1. orthorhombic Ru₆Ga₅Al in Pmmm, neutral Al-on-Ga antisite defect (site 1 of 3), simulation box of 24 atoms: GGA-PBE average outward breathing displacement of the defect's nearest neighbours 0.002 angstrom, greatest distance moved by any host atom 0.022 angstrom
2. orthorhombic In₂AlN₃ in Cmc2₁: MACE-MPA-0 (machine-learned potential) V/N 14.0 Å3/atom